When a Ga atom (bonded to 4 O; 2.98 Å from the defect) at an O vacancy holding one H (charge +1; as H on metal; the missing O was bonded to 1 In and 2 Zn; nearest metals Zn at 2.0 Å, In at 2.1 Å, Zn at 2.3 Å, Ga at 2.8 Å and Ga at 3.0 Å) in amorphous InGaZnO4 is calculated with HSE06 on r2SCAN geometries (remark: such values missed their lab check; a learned potential made the glass), the ⁷¹Ga quadrupole coupling constant (C_Q) is 15.4 MHz.